Simulation summary

Within HSE06-D3(BJ)//r2SCAN+rVV10, hexanethiol adsorbed on amorphous SiO2 surface with an OH density of 4.1 nm⁻² (1.45 nm² cell) (remark: not checked against measurements; one patch of a glass that a learned potential made; the slab has a lower form) is found to have a non-dissociative adsorption energy (negative if bound) of -1.16 eV.